Calculated properties

Calculations on Ga2Ti5N3 (space group R-3m) with DFT (r2SCAN) yield an atomic volume of 12.2 Å³/atom. Calculations on Sr3SiO5 (space group I4/mcm) with a search for hops corrected in HSE06 (with a learned potential, which alone relaxed some or all structures) yield a HSE06 hydrogen interstitial migration energy for three-dimensional diffusion of 1.224 eV. With DFT (r2SCAN), we obtain for Pd4GeSb (space group Pnma) a density of 10.51 g cm⁻³, an energy relative to competing phases of 13 meV atom⁻¹, a cohesive energy of 4.28 eV per atom and a D(E_F) of 0.31 per eV per atom. Calculations on Sr2CeTi2O7 (space group I4/mmm) with r2SCAN+rVV10 yield an elongation of the Wulff shape of 1, a flatness of the Wulff polyhedron of 1.34, a proportion of the equilibrium particle surface occupied by the dominant facet type of 37 %, a ⟨γ⟩_Wulff of 1.24 J/m^2, a formation energy E_f of 5 nm NPs of -3.334 eV per atom and a Wadell sphericity of the Wulff polyhedron of 0.90. Calculations on natisite-type VLi2SiO5 with hybrid DFT (HSE06) yield a calculated smallest direct band-gap energy E_g,dir of 4.06 eV. Calculations on HgCu2GeTeS3 (space group Cm) with r2SCAN+rVV10 yield a net spin moment of 0.00 μB/atom. Calculations on Pd15VB8 (space group Cm) with DFT-LDA yield a ΔH_f of -0.24 eV per atom. Calculations on InTb3S (space group Pnma) with r2SCAN+rVV10 (remark: 4f moments left out) yield a maximum local magnetic moment of 0.08 μ_B, a μ_0M_s of 0.00 T, a magnitude of the spin polarisation P at the Fermi energy of 0.00 % and an energy of the lowest non-ferromagnetic order relative to the ferromagnetic state of -16 meV per magnetic atom. Calculations on CoZr2P (space group P21/m) with DFT (r2SCAN) yield a B_0 of 149 GPa. With r2SCAN+D4, we obtain for TaHfSe (space group P4/nmm) an atomic volume of 20.2 Å³/atom. With DFT (r2SCAN), we obtain for Zr4MnCu (space group I422) a ⟨γ⟩_Wulff of 1.69 J/m^2, a flatness of the Wulff polyhedron of 1, an elongation of the Wulff shape of 1.044, a Wadell sphericity of the Wulff polyhedron of 0.97 and a formation energy E_f of 5 nm NPs of 0.204 eV per atom. Calculations on Zr2Hf2O (space group P4/mmm) with the RPA on formation and cohesion (on r2SCAN's orbitals) (remark: from hcp Zr) yield a random-phase-approximation (RPA) formation energy of -1.13 eV per atom.